With r²SCAN+D3(BJ), we obtain for Ti4V5 in I4/mmm (remark: doubtful: it includes the strain energy of another functional's geometry) a formation energy of 0.10 eV per atom.
With r2SCAN, we obtain for TaIrCuIn in F-43m a formation energy of -0.25 eV per atom.
Calculations on CoAl5 in P-62m with RPA@PBEsol (remark: doubtful: it includes the strain energy of another functional's geometry) yield a formation energy of -0.06 eV per atom.
With SevenNet-0 (machine-learned potential), we obtain for LaNiCuSi2 in No. 129 a formation energy of -0.73 eV per atom.
Calculations on C5H4N2S2 in No. 11 with rVV10 yield a formation energy of 0.01 eV per atom.
With LDA, we obtain for Ge3TeSSe4 in P3m1 a formation energy of -0.14 eV per atom.
With vdW-DF3-opt1, we obtain for Au3Cu2 in No. 166 (remark: doubtful: it includes the strain energy of another functional's geometry) a formation energy of 0.02 eV per atom.
Calculations on Ag4SeF2 in P2/m with PBEsol yield a formation energy of -0.54 eV per atom.
With r2SCAN, we obtain for Zr2ScRh3 in No. 71 a formation energy of -0.92 eV per atom.
Calculations on ScIn2Al2N5 in No. 160 with N12 (remark: doubtful: it includes the strain energy of another functional's geometry) yield a formation energy of -0.58 eV per atom.
With PBEsol, we obtain for ErPSe4 in No. 141 a formation energy of -0.67 eV per atom.
With LDA, we obtain for Zr3Se2Te4 in No. 164 (remark: doubtful: it includes the strain energy of another functional's geometry) a formation energy of -1.01 eV per atom.